- (010)-oriented monoclinic ZrO2 between two (001)-oriented TiN electrodes with O added at an areal density of 5.5 nm⁻², Zr atom (bonded to 6 O at 2.07 to 2.33 Å and 1 N at 2.35 Å; bonded to the added N; 3.0 Å into the monoclinic ZrO2(010) from the electrode's outer plane) at N on O's site (0.7 Å outside the electrode's outer plane) in a stack: r2SCAN ΔSCF (remark: atoms' shifts narrowly missed their lab check; one small model of the interface; includes a wider rearrangement of the stack; atoms move off their sites; a final state screened by an electron from the metal, up to 1 eV under the poorly screened one; the oxide's binding energies are probably too high) Zr 3d binding energy relative to gas-phase ZrF4 (solid referenced to the Fermi level, gas to the vacuum level) -9.19 eV